{"formula": "molybdenum (110) with 0.5 monolayer of adsorbed oxygen in threefold hollow sites, forming a (2×1) superstructure", "case": "one impact of a neutral 50 eV Ar atom, incident at 75° from the normal, on a line that passes 1.74 Å from O 1.1 Å above the top and 1.92 Å from O 1.1 Å above the top, slab at 0 K", "xc": "r2SCAN molecular dynamics", "remark": "not checked against measurements; one trajectory, not a mean", "kinetic energy of the scattered Ar [eV]": 38.74, "retained energy fraction of reflected Ar [%]": 77.5, "angle of reflection θr of Ar relative to the normal [degrees]": 70, "deflection angle of the reflected Ar from its incoming direction [degrees]": 35}
{"formula": "GaN(0001) with 0.75 ML Cl (three per four top-layer Ga atoms)", "case": "one impact of a neutral 35 eV Ar atom, incident along the normal, on a line that passes 1.42 Å from Cl 1.8 Å above the top and 0.16 Å from Ga 0.1 Å below the top, slab at 0 K", "xc": "PBEsol molecular dynamics", "remark": "not checked against measurements; one trajectory, not a mean", "kinetic energy of the scattered Ar [eV]": 5.22, "retained energy fraction of reflected Ar [%]": 14.9}